thermal ALD of Ru on Ru(10-11) from Ru(dmbd)(CO)3, then O3, doses: 10 Pa for 2 s then 100 Pa for 10 s, with 5 s purges, dmbd: 2,3-dimethylbutadiene / a mean-field microkinetic model on optB88-vdW//rev-vdW-DF2 (worse than guessing on published processes) (remark: this model missed its lab check; the precursor already loosens a ligand as it lands; the model has no sink for the precursor's carbon, so any that stays limits growth; saturation is unsure, as dense layers rebuild the surface; self-limited growth) / net Ru growth per cycle (300 °C): 3.1 atoms/nm² / net Ru growth per cycle (400 °C): 4.7 atoms/nm²
thermal ALD of RuSi on Ru/Si-terminated CsCl-type RuSi(110) from Ru(tmm)(CO)3, then Si3H8, doses: 10 Pa for 2 s then 100 Pa for 10 s, with 5 s purges, tmm: trimethylenemethane / a mean-field microkinetic model on optB88-vdW//rev-vdW-DF2 (worse than guessing on published processes) (remark: this model missed its lab check; the model has no sink for the precursor's carbon, so any that stays limits growth; no growth of RuSi, with solid SiC favoured; that may be false, as this functional puts deposition too far uphill) / net Ru growth per cycle (200 °C): 0.00 atoms/nm² / net Si growth per cycle (200 °C): 0.00 atoms/nm²